Calculated properties

Crystal	Case	Functional	Remark	Mean ICOHP of the intact back bonds to Ge, Si before the modification (surface Ge bonded to 1 H of the added atoms) [eV]	Mean ICOHP of the intact back bonds to Ge, Si after the modification (surface Ge bonded to 1 H of the added atoms) [eV]
Si0.5Ge0.5(100)-(2×1) with one H per dimer atom, after taking up 1.6 HF per nm²	in-plane supercell area: 1.23 nm2	r²SCAN+rVV10	a rebuilt layer, which a real surface needn't reach; from a provisional projection; one random arrangement of the alloy	-5.25	-5.33